Compound; Symmetry; Theory; Result
KNaLi2Be4P4; No. 12; PBEsol; mean distance from P to its 3 nearest neighbours 2.116 Å
CaGe2AsP; P2/m; rVV10; "mean distance from P to its 3 nearest neighbours 2.558 Å; mean distance from As to its 3 nearest neighbours 2.637 Å"